DFT results

With r2SCAN+rVV10, we obtain for Ag$_2$Ba$_3$ in I4/mmm, #139 (remark: metallic, and in good metals electrons carry most of the heat) a bulk-to-shear modulus ratio of 2.10, a longitudinal acoustic velocity of 2.46 km/s, a transverse wave speed c$_T$ of 1.33 km/s, a mean sound velocity v$_m$ of 1.49 km/s, a Debye temp. of 131 K and a minimum lattice contribution to the thermal conductivity of 0.25 W/(m K). Calculations on FGaO in Pmmn, #59 with r2SCAN+rVV10 yield an atomic volume of 10.6 A^3/atom. With r2SCAN+rVV10, we obtain for Cs$_3$NaNp$_3$S$_8$ in R-3m, #166 a shortest Np–S bond length of 2.68 angstrom, a shortest Na–S bond length of 2.88 angstrom and a shortest Cs–S bond length of 3.44 angstrom. Calculations on Sc3HfPt2 in Pmc21 with r²SCAN yield an atomic volume of 20.2 A^3/atom. With r²SCAN, we obtain for ZrRhAl in P-62m a N_4d(E$_F$) of Zr in states/(eV·Zr atom) of 0.63, a N_4d(E$_F$) of Rh in states/(eV·Rh atom) of 0.39 and a N_3p(E$_F$) of Al in states/(eV·Al atom) of 0.48. Calculations on Ti3Fe2 in P4/mmm with r²SCAN yield a N_3d(E$_F$) of Ti in states/(eV·Ti atom) of 0.59 and a N_3d(E$_F$) of Fe in states/(eV·Fe atom) of 0.19. Calculations on Al$_4$Ba$_2$GaSi$_3$ in P-4m2, #115 with r²SCAN yield a mean Bader atomic volume of barium of 25.5 Å^3, a mean Bader atomic volume of gallium of 25.9 Å^3, a mean Bader atomic volume of aluminum of 12.3 Å^3 and a mean Bader atomic volume of silicon of 31.8 Å^3. With r²SCAN, we obtain for Ni9Cu2Ga in P4/mmm a mean Bader atomic volume of nickel of 10.9 Å^3, a mean Bader atomic volume of copper of 10.5 Å^3 and a mean Bader atomic volume of gallium of 10.8 Å^3. With r2SCAN+rVV10 shifted to the HSE06 gap, we obtain for AuCa$_2$P in R-3m, #166 a long-wavelength index of refraction of 3.22, a high-frequency dielectric constant of 10.4, a refractive index at 589 nm of 3.68, a long-wavelength refractive-index anisotropy of 0.561, a birefringence at a wavelength of 589 nm of 0.048 and a photon energy hν at the 1 per micron onset of direct absorption of 0.99 eV. With r²SCAN, we obtain for CCoGd in P4$_2$/mmc, #131 an interband imaginary permittivity ε″ at 0.5 eV of 29, an interband imaginary permittivity ε″ at 0.75 eV of 19, an interband imaginary permittivity ε″ at 1 eV of 17, an interband imaginary permittivity ε″ at 1.25 eV of 19, an interband imaginary permittivity ε″ at 1.5 eV of 18 and an interband imaginary permittivity ε″ at 2 eV of 17. Calculations on TiWP in P-62m with r²SCAN yield a K$_0$ of 235 GPa. With r²SCAN, we obtain for PN2H in P212121 a bulk modulus of 61.7 GPa.